Calculated properties

Q: What does Boltzmann equation in r2SCAN+rVV10 give for IrSbSe4 (space group P-1) (temperature: 300)?
A: The isotropic average of the lattice thermal conductivity tensor at 300 K (Boltzmann transport, r2SCAN meta-GGA) is 2.97 W/m-K, the lowest directional κ_L at 300 K (r2SCAN+vdW) is 2.042 W/m-K, the κ_ph anisotropy ratio (max/min, 300 K, r2SCAN-BTE) is 2.11, the average frequency-normalised phonon broadening at 300 K from r2SCAN including dispersion interactions is 1.4 % and the off-diagonal share of the lattice thermal conductivity at 300 K from r2SCAN Boltzmann transport is 4.11 %.

Task: estimate the Boltzmann equation in r2SCAN result for LaYO4 (space group P21/m) (temperature: 300).
Answer: isotropic average of the lattice thermal conductivity tensor at 300 K (Boltzmann transport, r2SCAN meta-GGA) 6.72 W/m-K, smallest eigenvalue of the κ_L tensor at 300 K (r2SCAN-BTE) 5.02 W/m-K, κ_ph anisotropy ratio (max/min, 300 K, r2SCAN-BTE) 1.59, mode-averaged phonon linewidth normalized by frequency at 300 K with the r2SCAN meta-GGA 2.0 % and relative coherence contribution to the lattice thermal conductivity at 300 K (r2SCAN) 4.49 %

Q: What does Boltzmann equation in r2SCAN+rVV10 give for GeSeS (space group I212121) (temperature: 300)?
A: The isotropic average of the lattice thermal conductivity tensor at 300 K (Boltzmann transport, r2SCAN meta-GGA) is 4.20 W/m-K, the smallest eigenvalue of the κ_L tensor at 300 K (r2SCAN-BTE) is 3.43 W/m-K, the κ_ph anisotropy ratio (max/min, 300 K, r2SCAN-BTE) is 1.61, the mean phonon Γ/ω at 300 K (r2SCAN BTE) is 0.86 % and the off-diagonal share of the lattice thermal conductivity at 300 K from r2SCAN Boltzmann transport is 1.29 %.

Q: What does Boltzmann equation in r2SCAN+rVV10 give for ordered ZnSe0.75S0.25 (space group I-42m) (temperature: 300)?
A: The isotropic average of the lattice thermal conductivity tensor at 300 K (Boltzmann transport, r2SCAN meta-GGA) is 17.51 W/m-K, the smallest eigenvalue of the κ_L tensor at 300 K (r2SCAN-BTE) is 17.08 W/m-K, the κ_ph anisotropy ratio (max/min, 300 K, r2SCAN-BTE) is 1.07 and the average frequency-normalised phonon broadening at 300 K from r2SCAN including dispersion interactions is 1.2 %.